DFT results

| formula | symmetry | functional | remark | result |
|---|---|---|---|---|
| SrAg2In | No. 51 | r2SCAN | - | mean atomic volume 25.0 Å^3/atom |
| Ba3SrTa2O9 | No. 164 | HSE06 | - | calculated lowest direct bandgap 5.07 eV |
| Lu6WO12 | R-3 | r2SCAN | - | magnetic moment 0.00 μB per atom |
| MgBe2As2 | No. 164 | HSE06 | - | calculated lowest direct bandgap 3.19 eV; density 4.04 g/cm^3 |
| ZnGeO3 | R-3c | a calculation of effective masses (r2SCAN on HSE06's structure, without spin-orbit coupling) | - | mh* along the lightest direction 2.01 m_e; largest principal effective mass of holes 4.64 m_e; energy separation to the next band at the valence band maximum 0.00 eV; minimum interband spacing to the next-higher band over near-edge electron states 3.48 eV; minimum energy spacing between the highest and second-highest valence bands near the band edge 0.00 eV |
| Na5CuPoO2 | No. 123 | r2SCAN | without LO-TO splitting | highest Γ-point phonon frequency 645 cm-1 |
| Ti2VFe4Al | P4/mmm | r2SCAN | - | E_compound − E_competing phases 21 meV atom⁻¹; cohesive energy per atom 4.78 eV atom⁻¹; N(EF) 0.06 per eV per atom |
| Ac4Bi3Po | No. 221 | PBEsol | - | logarithmically averaged phonon energy ħω_log 8.7 meV; λ⟨ω²⟩ 19 meV² |